DFT results

rhombohedral InBNSb (R3m, no. 160); PBEsol (remark: doubtful: it includes the strain energy of another functional's geometry); formation energy: 0.09 eV/atom
trigonal Sn4S3Se5 (P3m1, no. 156); rev-vdW-DF2; formation energy: -0.14 eV/atom
trigonal indium gallium aluminum antimonide InGaAlSb3 (P3m1, no. 156); PET-OMat-S (machine-learned potential); formation energy: -0.12 eV/atom
hexagonal molybdenum platinum sulfide MoPtS4 (P-6m2, no. 187); rVV10; formation energy: -0.39 eV/atom